Crystal & Symmetry & System & Theory & Remark & Result & experiment \\
\hline
FeSi-type RuGe & - & Co-on-Ru substitution (Co$_\text{Ru}$), 1 in 16 & r2SCAN & - & lattice parameter a 4.846 Å; average distance from the impurity site to the 13 nearest atoms 2.746 Å; change in cell volume per atom -0.656 % & - \\
RbLiWO$_4$ & I$\bar{4}$, no. 82 & - & MACE-MPA-0 (machine-learned potential) & - & bulk modulus 31 GPa & - \\
1T-PtSe2 & P-3m1 & Al substituting for Pt, 1 in 9 & r2SCAN+rVV10 & - & electronic DOS in a window of about ±0.4 eV centered on the Fermi energy 0.186 states/eV per atom & - \\
lithium iodide (LiI) & Fm$\bar{3}$m, no. 225 & (110) slab, 4.2 Å film & sX-LDA & - & electron affinity χ 2.35 eV & LiI (Fm-3m): electron affinity = 1.4 eV \\
Pd$_3$AgZn & C2/m, no. 12 & - & PBEsol & - & elastic-constant Debye temperature T$_D$ 283.6 K & - \\
cesium cobalt trichloride (CsCoCl$_3$) & P6$_3$/mmc, no. 194 & Cu-on-Co substitution (Cu$_\text{Co}$), 1 in 6 & PBEsol & - & lattice parameter a 7.130 Å; c lattice constant 5.791 Å; average distance from the impurity site to the 6 nearest atoms 2.431 Å; change in cell volume per atom 0.215 % & - \\
Rh$_2$Zn$_4$GeSi & P$\bar{6}$m2, no. 187 & Au-on-Rh substitution (Au$_\text{Rh}$) (next to 3 Ge and 8 Zn), 1 in 8 & SevenNet-l3i5 (machine-learned potential) & - & substitutional energy 1.39 eV & - \\
Cs$_2$Al$_2$As$_2$O$_9$ & P$\bar{1}$, no. 2 & Si-on-As substitution (Si$_\text{As}$), 1 in 4 & PBEsol & - & net spin magnetization integrated over the cell 1 μB; largest single-site spin moment (m$_{max}$) 0.524 μB & - \\
L12 Fe$_3$Pt & - & Ag-on-Fe substitution (Ag$_\text{Fe}$), 1 in 24 & PBEsol & - & substitutional energy 0.79 eV & - \\
Pt5In & P-62m & Co substituting for Pt (next to 3 In and 9 Pt), 6.67% Co & r2SCAN+rVV10 & - & electronic DOS in a window of about ±0.4 eV centered on the Fermi energy 0.756 states/eV per atom; spin polarisation in the vicinity of the Fermi level -13.08 %; net spin magnetization integrated over the cell 3.321 μB; largest single-site spin moment (m$_{max}$) 2.313 μB & - \\
Ta$_2$Co$_3$Si & P6$_3$/mmc, no. 194 & Ga-on-Si substitution (Ga$_\text{Si}$), 1 in 6 & OFR2 & - & electronic DOS in a window of about ±0.4 eV centered on the Fermi energy 1.022 states/eV per atom & - \\
VMo2 & I4/mmm & - & HISS & - & calculated band gap E$_g$ 0.00 eV & - \\
TiIrO$_4$ & - & film, in (110) orientation,, about 9 Å thick ({100} on the underlying tetragonal axes), with Se for the outermost O & TM & - & vacuum work function 5.37 eV & - \\
ilmenite-type nickel(II) titanate & - & - & r2SCAN+rVV10 & - & calculated band gap E$_g$ 2.10 eV & - \\
Hf3Zr2S5Se5 & Cm & sheet, 2 layers & r2SCAN+D3(BJ) & - & average nearest-neighbor distance ⟨d$_{NN}$⟩ 2.580 Å; thickness excluding van der Waals radii 9.320 Å; average interlayer spacing 6.080 Å & - \\
Hf4NbCN4 & R3m & neutral Hf vacancy (site 4 of 4), 30-atom cell, from the pure elements & TM & doubtful: it includes the strain energy of another functional's geometry & formation enthalpy 2.52 eV & - \\